First-principles data

GeSi3O8 [Cmmm], -2.25% uniaxial strain along [010], other dimensions held | rigid-ion Morse (force field) | strain energy 7.424 meV atom⁻¹ | stress along the uniaxial loading direction (positive for tension) -12.76 GPa
columbite TiO2, uniaxial [001] strain of +1.6%, laterally clamped | PBE | strain energy 2.654 meV atom⁻¹ | stress along the uniaxial loading direction (positive for tension) 5.518 GPa
luzonite-type In3GaAs4 [P-43m], +3% biaxial strain parallel to (001) | PBEsol | strain energy 10.51 meV atom⁻¹ | ⟨σ∥⟩ (tension positive) 2.173 GPa
InGaAsSb [Pmm2], -3% biaxial strain parallel to (001) | LAK | strain energy 15.50 meV atom⁻¹ | ⟨σ∥⟩ (tension positive) -2.755 GPa
WMoS2Se2 [P3m1], +1% biaxial strain in the (0001) plane | PET-OMat-S+D3(BJ) (machine-learned potential) | strain energy 2.788 meV atom⁻¹ | ⟨σ∥⟩ (tension positive) 2.368 GPa
InAs, +1.5% biaxial strain parallel to (110) | r²SCAN | strain energy 4.259 meV atom⁻¹ | ⟨σ∥⟩ (tension positive) 1.588 GPa
Sc3AlN4 [Pmmm], +0.75% biaxial strain parallel to (100) | MACE-MPA-0 (machine-learned potential) | strain energy 1.831 meV atom⁻¹ | ⟨σ∥⟩ (tension positive) 3.574 GPa
Sn3GeSi2N8 [Pm], uniaxial [001] strain of +2%, laterally clamped | PBE | strain energy 3.473 meV atom⁻¹ | stress along the uniaxial loading direction (positive for tension) 4.225 GPa
zinc-blende HgSe [F-43m], +2.4% biaxial strain parallel to (111) | Stillinger-Weber (force field) | strain energy 8.421 meV atom⁻¹ | ⟨σ∥⟩ (tension positive) 1.960 GPa
Heusler VFe2Al, +2% biaxial strain parallel to (110) | SevenNet-l3i5 (machine-learned potential) | strain energy 7.211 meV atom⁻¹ | ⟨σ∥⟩ (tension positive) 4.947 GPa
W4Se7Te [Pm], +0.8% biaxial strain in the (001) plane | PET-OMat-S+D3(BJ) (machine-learned potential) | strain energy 1.664 meV atom⁻¹ | ⟨σ∥⟩ (tension positive) 1.605 GPa
B5P3As2 [R3m], -1.5% uniaxial strain parallel to [0001] | LDA | strain energy 3.402 meV atom⁻¹ | stress along the uniaxial loading direction (positive for tension) -6.074 GPa